Simulation summary

ZnGaInO4 in P2/m, No. 10, Sn atom occupying a Ga lattice site complexed with the F interstitial, cation-ordered structure, lowest-energy configuration for each charge state by r2SCAN (remark: one charge would lose its carrier to a band; not checked against measurements) => charge-state transition level (+/0) referenced to the VBM -0.16 eV, pressure dependence of the (+1/0) level above EV, d(ET − EV)/dP -30 meV/GPa, pressure coefficient of the (+1/0) transition level relative to the conduction band, as depth below the CBM 50 meV/GPa
methyl-terminated amorphous SiO2 with residual OH (2.8 Si-CH3 and 1.4 OH per nm²), a model of SiOCH, reaction [C2H2O2]H* + RuO4 → [C2H2O2]ORuO2(OH)* at a full inhibitor layer of acetic acid (bound by AcOH + OH* → C2H3O2* + H2O; 0.7 per nm²), 1.45 nm² supercell, gas pressure 10 Pa by transition-state theory on HSE06-D3(BJ)//r2SCAN+rVV10 (remark: not checked against measurements; its electronic state is in doubt; one patch of a glass that a learned potential made; the slab may have a lower form; with estimated vibrations) => log10 of the rate constant from the adsorbed state in s⁻¹ at 250 °C -1.2